| crystal | case | method | remark | atomic s spin population ρs in the PAW sphere [electrons] | p spin population ρp inside the atom's PAW sphere [electrons] |
|---|---|---|---|---|---|
| amorphous InGaZnO4 | O atom (neighbours Zn at 1.86 Å (which has 2 O), Zn at 2.00 Å (4 O), Zn at 2.01 Å (4 O), Zn at 2.04 Å (4 O); 2.8 Å from the defect) at an O vacancy (charge +1; the missing O was bonded to 1 Ga and 2 Zn; nearest metals Zn at 1.8 Å, Ga at 1.8 Å, Zn at 2.3 Å, Zn at 2.6 Å and Zn at 3.2 Å) | r²SCAN | a learned potential made the glass; it may ionize in a larger cell; this form is never the stable one in HSE06 | 0.005 | 0.069 |